Task: estimate the HSE06 + spin-orbit coupling result for p-type transport in baddeleyite-type TaON.
Answer: Seebeck coefficient at 600 K and a carrier concentration of 1e+18 cm⁻³ 794 μV K⁻¹, Seebeck coefficient at 600 K and a carrier concentration of 1e+19 cm⁻³ 596 μV K⁻¹, Seebeck coefficient at 600 K and a carrier concentration of 1e+20 cm⁻³ 399 μV K⁻¹ and Seebeck coefficient at 600 K and a carrier concentration of 1e+21 cm⁻³ 210 μV K⁻¹

Q: What does r2SCAN + spin-orbit coupling give for n-type conduction in BaSrMgAsP (Cmc2_1)?
A: The Seebeck coefficient at 300 K and a carrier concentration of 1e+18 cm⁻³ is -397 μV K⁻¹, the Seebeck coefficient at 300 K and a carrier concentration of 1e+19 cm⁻³ is -207 μV K⁻¹, the Seebeck coefficient at 300 K and a carrier concentration of 1e+20 cm⁻³ is -67 μV K⁻¹ and the Seebeck coefficient at 300 K and a carrier concentration of 1e+21 cm⁻³ is -31 μV K⁻¹.

Task: estimate the r2SCAN+rVV10 result for CdZn3Te4 (P-43m).
Answer: mass-specific heat capacity at 300 K 0.237 J/(g K)

Q: What does r2SCAN and r2SCAN+rVV10 give for Ga2AlAsTe3 (Cm)?
A: The electronic contribution to the dielectric constant is 9.80, the ε_ion is 2.60, the optical index n is 3.13, the birefringence magnitude is 0.041, the optical reflectivity at photon energies below Eg is 0.266 and the clamped-ion polarisability is 35.4 Å³ per formula unit.